Calculated properties

We ran a search for surface states (r2SCAN+rVV10) on chalcopyrite MgSiP$_2$ (remark: may differ on a face or cut of like energy) and found that its calculated band gap narrowing due to unoccupied surface states is 0.16 eV, its calculated band gap narrowing due to occupied surface states is 0.00 eV and its calculated combined extension of occupied and unoccupied surface states into the gap is 0.16 eV.

When Hg$_3$BeSe$_4$ in I$\bar{4}$2m, No. 121 is calculated with a search for surface states (r2SCAN+rVV10) (remark: may differ on a face or cut of like energy), the calculated band gap narrowing due to unoccupied surface states is 0.00 eV, the calculated band gap narrowing due to occupied surface states is 0.00 eV and the calculated combined extension of occupied and unoccupied surface states into the gap is 0.00 eV.

When MgIn2Te4 in I-4 is calculated with a search for surface states (r2SCAN+rVV10) (remark: may differ on a face or cut of like energy), the calculated band gap narrowing due to unoccupied surface states is 0.00 eV, the calculated band gap narrowing due to occupied surface states is 0.51 eV and the calculated combined extension of occupied and unoccupied surface states into the gap is 0.51 eV.

When monoclinic HfO$_2$ in P2$_1$/c, No. 14 is calculated with a search for surface states (r2SCAN), the calculated band gap narrowing due to unoccupied surface states is 0.00 eV, the calculated band gap narrowing due to occupied surface states is 0.40 eV and the calculated combined extension of occupied and unoccupied surface states into the gap is 0.40 eV.